{"compound": "cleavage of the Si–Si bond in the Si cluster model SiH₂(SiH₃)-SiH₃ by HF in water", "system": "no further explicit waters, etchant at 1 mol/L, direct path with no adduct", "method": "ωB97M-V/SMD//B3LYP-D4", "remark": "this method missed its lab check; the change with temperature is unreliable", "Gibbs energy barrier at 80 °C (largest rise from the reactants or any minimum reached first) [kJ/mol]": 193.5, "log10 of the Eyring rate per bond in s⁻¹ (80 °C, 1 mol/L of etchant)": -15.8}
{"compound": "non-crystalline In–Ga–Zn oxide with [In]:[Ga]:[Zn] = 4:2:3", "system": "Ga atom (bonded to 4 O; to 5 O without the defect; 2.91 Å from the defect) at interstitial H (charge -1; as a hydroxyl; nearest metals In at 2.4 Å, In at 2.5 Å, Ga at 2.9 Å, Ga at 2.9 Å and In at 3.1 Å)", "method": "HSE06 on r²SCAN geometries", "remark": "such values missed their lab check; a learned potential made the glass; it may ionize in a larger cell; metals trap two of the electrons, and in HSE06 such forms are almost never as stable as charge +1; includes a lasting rearrangement of the glass; the sign means little, as η is near 1", "quadrupole coupling C_Q of ⁷¹Ga [MHz]": 17.0}
{"compound": "pair of neutral K and Ti atoms in vacuum", "system": "lowest potential curve found, separated-atom asymptote set to zero", "method": "scalar-relativistic MP2", "remark": "not checked against measurements", "interaction energy (1.3 Å apart) [eV]": 26.97, "interaction energy (1.4 Å apart) [eV]": 18.70, "interaction energy (1.5 Å apart) [eV]": 13.04, "interaction energy (1.6 Å apart) [eV]": 9.083, "interaction energy (1.8 Å apart) [eV]": 4.555}
{"compound": "iridium (111) surface with adsorbed CH₃", "system": "periodic surface cell of 1.03 square nanometres", "method": "RPBE//rev-vdW-DF2", "mean adsorption energy per adsorbate (negative if bound) (10.7 per nm²) [eV]": -0.98}
{"compound": "an isolated pair of neutral H and Nb atoms", "system": "lowest electronic state found, relative to the separate atoms", "method": "scalar-relativistic ωB97M-V", "remark": "not checked against measurements", "interaction energy (1.2 Å apart) [eV]": 1.170, "interaction energy (1.3 Å apart) [eV]": -0.467, "interaction energy (1.4 Å apart) [eV]": -1.530}
{"compound": "non-crystalline In–Ga–Zn oxide with [In]:[Ga]:[Zn] = 3:1:2", "system": "O atom (bonded to 2 In and 2 Ga; 2.94 Å from the defect) at interstitial H (charge -1; as H on metal; nearest metals Zn at 1.8 Å, In at 1.9 Å, Zn at 2.5 Å, In at 2.7 Å and Ga at 3.3 Å)", "method": "r2SCAN", "remark": "such values missed their lab check; a learned potential made the glass; usually not the lowest form at this charge; includes a lasting rearrangement of the glass", "quadrupole coupling C_Q of ¹⁷O [MHz]": -2.27, "field-gradient asymmetry η": 0.64}
{"compound": "(Ca, Ti)-codoped w-AlN with Ca on 8.33% and Ti on 8.33% of cation sites", "system": "zero pressure, single Al₄₀Ca₄Ti₄N₄₈ SQS realization, lowest switching path found with all atoms free to move independently, 48 f.u.", "method": "HSE06 on r²SCAN+rVV10 geometries", "remark": "not checked against measurements", "switching barrier [meV per formula unit]": 76.9}
{"compound": "intermetallic Ca₃Ni₄Ga₄", "space_group": "I4̄3m", "system": "relaxed using the r2SCAN functional", "method": "r²SCAN + SOC + Boltzmann transport with a constant mean free path", "remark": "the same calculation in r2SCAN missed its lab check", "apparent carrier density from the size of the mean Hall coefficient at 295 K [×10²² cm⁻³]": 1.88, "Hall mobility at 295 K per nm of mean free path [cm²/(V s)]": 1.43}
{"compound": "clean Mo(110)", "system": "acetone adsorbed, 10 Pa gas pressure, 1.12 nm² cell", "method": "transition-state theory on optB88-vdW//r²SCAN+rVV10", "remark": "not checked against measurements; the adsorbed molecule has a nearly broken bond", "log10 of the equilibrium fractional coverage by the intact molecule, ignoring reactions (250 °C)": 0.0}
{"compound": "C–O bond cleavage in chemisorbed CO, leaving C and O adatoms on Rh(211)", "method": "r²SCAN+rVV10//rev-vdW-DF2", "remark": "not checked against measurements; the slab's lower magnetic state isn't used", "reaction energy (each species adsorbed separately) [eV]": 0.34}
{"compound": "the gas-phase reaction Ti(CH2SiMe3)Cl3 → TiCl3 + CH2SiMe3", "method": "ωB97M-V//PBE0-D3(BJ)", "remark": "unsure, as CCSD(T) disagrees", "bond dissociation enthalpy at 298 K [kJ/mol]": 220.4, "Gibbs energy of reaction at 298 K and 1 bar [kJ/mol]": 162, "Gibbs energy of reaction at 500 K and 1 bar [kJ/mol]": 121, "Gibbs energy of reaction at 700 K and 1 bar [kJ/mol]": 81}
{"compound": "hydrogen interstitial close to the amorphous Al₂O₃/amorphous InGaZn₄O₇ interface", "system": "2.1 Å into the amorphous InGaZn4O7 from interface 2, bonded to 1 O at charge +1, bonded to 1 O at charge -1, Fermi level at the VBM of amorphous InGaZn4O7, against H2 molecules", "method": "HSE06", "remark": "one site in one model; not checked against measurements", "formation energy (charge +1) [eV]": -2.59}
{"compound": "clean Ru(0001)", "system": "surface Ru atom (bonded to 9 Ru, and to N of the adsorbate; 0.1 Å above the adsorbate-free surface's top heavy atom; one of 3 alike) beside adsorbed atomic N, at a coverage of 0.99/nm²", "method": "r²SCAN+rVV10", "shortest bond length Ru-Ru [Å]": 2.59, "longest bond length Ru-Ru [Å]": 2.85, "bond length Ru-N (to the adsorbate) [Å]": 1.91}
{"compound": "β-Si₃N₄", "system": "gallium substituting for silicon, charge state -1", "method": "r2SCAN", "Bader charge of N (one atom 3.4 Å from the defect's centre) [e]": -2.33}
{"compound": "a-Ta₂O₅ with an OH site density of 4.7 sites/nm²", "system": "reaction O-H* + Ru(EtCp)(dmpd) → O-Ru(dmpd)* + EtCpH (Ru(EtCp)(dmpd) = (2,4-dimethylpentadienyl)(ethylcyclopentadienyl)ruthenium), 1.27 nm² periodic slab model", "method": "ωB97M-V//r²SCAN+rVV10", "remark": "not checked against measurements; one patch of a glass that a learned potential made; the slab has a lower form", "reaction energy (from the separated reactants to the adsorbed products) [eV]": -0.56, "reaction energy (from the separated reactants to the separated products) [eV]": 1.40, "desorption energy of the gaseous product [eV]": 1.96}
{"compound": "gas-phase reaction PCl2(SH) → PCl2 + SH", "method": "a collision-limit estimate on CCSD(T)//PBE0-D3(BJ)", "remark": "not checked against measurements", "log10 of an upper bound on the high-pressure rate constant in s⁻¹ (200 °C)": -10.6, "log10 of an upper bound on the high-pressure rate constant in s⁻¹ (300 °C)": -5.7, "log10 of an upper bound on the high-pressure rate constant in s⁻¹ (400 °C)": -2.3}
{"compound": "a-TiO₂ with an OH site density of 4.1 sites/nm²", "system": "reaction [C5H13O2Si]* + Ru(tmm)(CO)3 → [C5H13O2Si]Ru(tmm)(CO)2* + CO (Ru(tmm)(CO)3 = tricarbonyl(trimethylenemethane)ruthenium) at a full inhibitor layer of trimethoxy(propyl)silane (bound by Si(nPr)(OMe)3 + H* → SiC5H13O2* + CH4O; 2.0 per nm²), less one molecule per cell,, 10 Pa gas pressure, 1.46 nm² cell", "method": "transition-state theory on rev-vdW-DF2//r²SCAN+rVV10", "remark": "not checked against measurements; one patch of a glass that a learned potential made; with estimated vibrations", "log10 of the net rate per site in s⁻¹, ignoring competing reactions (150 °C)": -18.3, "log10 of the net rate per site in s⁻¹, ignoring competing reactions (250 °C)": -15.0, "log10 of the net rate per site in s⁻¹, ignoring competing reactions (350 °C)": -12.8}
{"compound": "YCp3 adsorbed on hydroxylated α-Al2O3(0001), with 15.3 bridging OH per nm²", "system": "molecular adsorption, coverage 0.73 nm⁻²", "method": "r²SCAN+rVV10", "remark": "not checked against measurements", "adsorption energy (negative if bound) [eV]": -0.93}
{"compound": "InGaZnO₄ (amorphous, low density, 5.53 g/cm³)", "system": "O atom (bonded to 2 In and 1 Ga at 1.87 to 2.10 Å), quenched sample no. 4, free of defects", "method": "HSE06 on r²SCAN geometries", "remark": "such values missed their lab check; a learned potential made the glass", "quadrupole coupling C_Q of ¹⁷O [MHz]": 5.64}
{"compound": "initially bare rutile SnO2(110), after replacing 0.8 O per nm² by 2 Cl each", "system": "1.29 nm² cell", "method": "RPBE//r²SCAN+rVV10", "remark": "sensitive to the slab's thickness", "shift of the vacuum level from the unmodified surface (against the potential deep in the slab) [eV]": 0.20}
{"compound": "β-Mo₂N(001) surface reaction Mo(NH)Br₂(ad) + H(ad) → Mo(NH)Br(ad) + HBr(ad) (Mo/N termination)", "method": "rev-vdW-DF2", "remark": "this method puts whole depositions too far uphill", "reaction energy (each species adsorbed separately) [eV]": 1.58}
{"compound": "PdTl2", "space_group": "I4/mcm", "system": "r2SCAN structure", "method": "HSE06", "mean Fermi velocity [×10⁵ m/s]": 9.50}
{"compound": "amorphous In2O3", "system": "In atom (bonded to 6 O; 2.90 Å from the defect) (the higher in shift of 2 such) at interstitial H (charge -1; as a hydroxyl; nearest metals In at 2.9 Å, In at 2.9 Å, In at 2.9 Å, In at 3.0 Å and In at 3.0 Å)", "method": "r2SCAN", "remark": "not checked against measurements; a learned potential made the glass; it may ionize in a larger cell; metals trap two of the electrons, and in HSE06 such forms are almost never as stable as charge +1; includes a lasting rearrangement of the glass; without the cell's charged background, about 0.2 eV higher per unit of positive charge; with the core hole its sign may differ", "initial-state In 1s binding-energy shift (relative to its element's mean in the defect-free film) [eV]": 0.14, "initial-state In 1s binding-energy shift (relative to the same atom without the defect) [eV]": 0.21}
{"compound": "NaCl-type SrO", "method": "r²SCAN+rVV10 with PBEsol's Born charges and ε∞", "static dielectric constant (at 0 K)": 17.0}